First-principles data

compound	space group	case	functional	remark	result	observed
ZrTiAgIn	P4mm	on the lattice of ZrTiCuIn	GGA-PBEsol	-	density of states within about 0.2 eV of the Fermi level 0.762 states/eV per atom; Drude plasma energy (mean over directions) 4.117 eV; Drude plasma energy (in the basal plane) 4.523 eV; Drude plasma energy (along c) 3.153 eV; resistivity times mean free path, ρλ (mean over directions) 12.94 10⁻¹⁶ Ω m²; resistivity times mean free path, ρλ (in the basal plane) 10.11 10⁻¹⁶ Ω m²	-
V$_4$MoSc	F-43m, No. 216	keeping the ScMoCr$_4$ lattice	vdW-DF2	-	density of states within about 0.2 eV of the Fermi level 1.629 states/eV per atom	-
Zr2MoRh	Fm-3m	-	optB88-vdW	-	density of states within about 0.2 eV of the Fermi level 0.754 states/eV per atom; mean Fermi velocity 4.123 10⁵ m/s	-
SnInTi$_6$	P-6m2, No. 187	keeping the Ti$_6$InGe lattice	r²SCAN	-	density of states within about 0.2 eV of the Fermi level 0.755 states/eV per atom	-
MoTi$_2$Zr	P4/mmm, No. 123	-	LDA (VWN)	-	density of states within about 0.2 eV of the Fermi level 1.616 states/eV per atom; mean Fermi velocity 2.799 10⁵ m/s	-
tetra-auricupride (CuAu)	-	-	HISS+SOC	-	density of states within about 0.2 eV of the Fermi level 0.178 states/eV per atom; mean Fermi velocity 13.85 10⁵ m/s	-
Re$_2$NbZr	P4/mmm, No. 123	-	LDA	-	density of states within about 0.2 eV of the Fermi level 0.585 states/eV per atom; mean Fermi velocity 5.594 10⁵ m/s	-
AgIn2NiBiSb	C2	-	GAM	-	density of states within about 0.2 eV of the Fermi level 0.525 states/eV per atom	-
AuPd	P-6m2	-	r²SCAN	-	density of states within about 0.2 eV of the Fermi level 0.582 states/eV per atom; mean Fermi velocity 5.523 10⁵ m/s; Drude plasma energy (mean over directions) 5.832 eV; Drude plasma energy (in the basal plane) 6.195 eV; Drude plasma energy (along c) 5.026 eV; resistivity times mean free path, ρλ (mean over directions) 9.475 10⁻¹⁶ Ω m²	-
GaNi$_2$Si	P4/mmm, No. 123	-	HSE	-	density of states within about 0.2 eV of the Fermi level 0.175 states/eV per atom; mean Fermi velocity 10.52 10⁵ m/s	-
Pt$_3$SSe$_2$Te$_3$	P3m1, No. 156	-	rVV10	doubtful	density of states within about 0.2 eV of the Fermi level 0.353 states/eV per atom	-
SnInZr$_4$N$_2$	P-6m2, No. 187	-	rVV10	-	density of states within about 0.2 eV of the Fermi level 0.469 states/eV per atom	-
NiPtCo$_2$Cu$_2$	P4/mmm, No. 123	-	GGA-PBEsol	-	density of states within about 0.2 eV of the Fermi level 1.143 states/eV per atom; spin polarisation near the Fermi level -67.91 %; shear modulus (Hill average) 95.51 GPa; Young's modulus (Hill average) 249.0 GPa; elastic constant C11 370.8 GPa; elastic constant C12 116.6 GPa	-
Hf2ZrCN2	P3m1	-1.5% uniaxial strain along [11-20]	HSE12s	-	density of states within about 0.2 eV of the Fermi level 0.224 states/eV per atom; energy relative to the unstrained cell 4.038 meV/atom; uniaxial stress, positive in tension -7.454 GPa	-
hexagonal WC	P-6m2	+0.8% uniaxial strain along [0001]	GGA-PBEsol	-	density of states within about 0.2 eV of the Fermi level 0.142 states/eV per atom; energy relative to the unstrained cell 1.826 meV/atom; uniaxial stress, positive in tension 7.185 GPa	-
B2 GaCo	-	-	N12-SX	-	density of states within about 0.2 eV of the Fermi level 0.256 states/eV per atom; mean Fermi velocity 5.519 10⁵ m/s	-
Mn$_3$Ge	I4/mmm, No. 139	(100)-plane biaxial strain: -1%	r²SCAN	not the ground state	density of states within about 0.2 eV of the Fermi level 0.615 states/eV per atom; mean Fermi velocity 3.554 10⁵ m/s; spin polarisation near the Fermi level -23.24 %; largest spin moment on one atom 3.455 μB; energy relative to the unstrained cell 62.01 meV/atom; mean in-plane stress, positive in tension -9.289 GPa	unstrained Mn3Ge (D0_22, I4/mmm): ordered moment = 3.3 μB (for Mn, 298 K, composition Mn3.4Ge, site I, alternative solution)
ZnTi$_3$N	Pm-3m, No. 221	-	revTPSS	-	density of states within about 0.2 eV of the Fermi level 0.662 states/eV per atom	-
ordered Ge$_{0.25}$Si$_{0.75}$	R-3, No. 148	uniaxial strain ε = +0.5% along [0001]	SG4	-	density of states within about 0.2 eV of the Fermi level 0.146 states/eV per atom; energy relative to the unstrained cell 0.186 meV/atom; uniaxial stress, positive in tension 0.729 GPa	-
titanium(IV) selenide (TiSe$_2$)	P6$_3$mc, No. 186	under biaxial strain of +1.6% in the (0001) plane, other dimensions fixed	HSE06+D3(BJ)	-	density of states within about 0.2 eV of the Fermi level 0.147 states/eV per atom; energy relative to the unstrained cell 4.272 meV/atom; mean in-plane stress, positive in tension 2.114 GPa	-
Pd$_3$Mo	P6$_3$/mmc, No. 194	-	r²SCAN	-	density of states within about 0.2 eV of the Fermi level 0.846 states/eV per atom	-
phi-AgIn2	I4/mcm	-	LDA	-	density of states within about 0.2 eV of the Fermi level 0.406 states/eV per atom	-
RuZr$_2$Mg$_3$	P4/mmm, No. 123	-	HSE12+SOC	-	density of states within about 0.2 eV of the Fermi level 0.727 states/eV per atom	-
Pt$_3$Ni	Pmmm, No. 47	-	BLYP	-	density of states within about 0.2 eV of the Fermi level 1.770 states/eV per atom; mean Fermi velocity 2.712 10⁵ m/s; spin polarisation near the Fermi level -24.72 %; largest spin moment on one atom 0.623 μB	-
AuLaSTe	R-3m, No. 166	-	vdW-DF-C09	-	density of states within about 0.2 eV of the Fermi level 0.014 states/eV per atom	-
MoIr2Cu	I4/mmm	-	GGA-PBEsol	-	density of states within about 0.2 eV of the Fermi level 0.544 states/eV per atom; mean Fermi velocity 5.186 10⁵ m/s; shear modulus (Hill average) 129.2 GPa; Young's modulus (Hill average) 340.5 GPa; elastic constant C11 413.1 GPa; elastic constant C12 254.6 GPa	-
NbW3	Fm-3m	-	HSE	-	density of states within about 0.2 eV of the Fermi level 0.302 states/eV per atom; mean Fermi velocity 9.478 10⁵ m/s	-
Sc2Ru3In	Cmmm	-	HSE12s	-	density of states within about 0.2 eV of the Fermi level 0.539 states/eV per atom	-
AlZr$_6$C	R-3, No. 148	-	mBEEF	-	density of states within about 0.2 eV of the Fermi level 0.967 states/eV per atom	-
Ta$_2$Se	P4/nmm, No. 129	uniaxial strain ε = +1.6% along [100]	HSE06+D3(BJ)	-	density of states within about 0.2 eV of the Fermi level 0.395 states/eV per atom; energy relative to the unstrained cell 2.800 meV/atom; uniaxial stress, positive in tension 3.256 GPa	-
Bi$_2$Sc$_3$	R-3m, No. 166	-	r2SCAN+rVV10	-	density of states within about 0.2 eV of the Fermi level 1.017 states/eV per atom	-
ordered In$_{0.8}$Al$_{0.2}$As$_{0.6}$Sb$_{0.4}$	R3m, No. 160	(0001)-plane biaxial strain: -0.75%	optB88-vdW	-	density of states within about 0.2 eV of the Fermi level 0.038 states/eV per atom	-